- MoRh2 (Pnma): phonons alone in r2SCAN, at 300 K r2SCAN electron mean free path at room temperature, including any spin-orbit correction 8.1 nm, phonon-limited electrical resistivity at room temperature (r2SCAN, including any spin-orbit correction) 23.09 micro-ohm cm